The reaction Si-F + NH3 → Si-NH2 + HF of one molecule with one Si-F bond in fluorinated silicate glass (SiOF) containing 7 at.% F (Si₃₆F₈O₆₈ cell) (at one 1.58 Å bond picked for a low transition state, with the attacked Si bonded to F at 1.58, O at 1.60, O at 1.61 and O at 1.62 Å, and the leaving F to Si at 1.58 Å, the 1st of 2 such, with the molecule beside it, before it reacts) was studied in r2SCAN+rVV10 (remark: the glass is a bond-switching model), where its Si···F separation of the attacked centre and the leaving atom equals 1.64 Å, its d(Si–N) between the attacked atom and the N from the molecule equals 1.96 Å, its N–H distance (N from the molecule, H the transferred atom) equals 1.02 Å and its separation between the departing fluorine and the hydrogen being transferred equals 2.46 Å.